First-principles data

[r²SCAN] LaIrGe [P2_13, no. 198], (001) surface plane, 12.9 Å film: work function = 3.44 eV
[PBEsol] NiCu [I41/amd], (001) surface, 8.7 Å film: work function = 5.00 eV
[LDA] PtAuAg2 [P-6m2], (11-20) surface, 7.0 Å film: work function = 4.73 eV
[PBEsol] MgLaIrGe2 [I-4m2, no. 119], (100) surface plane, 8.3 Å film: work function = 3.44 eV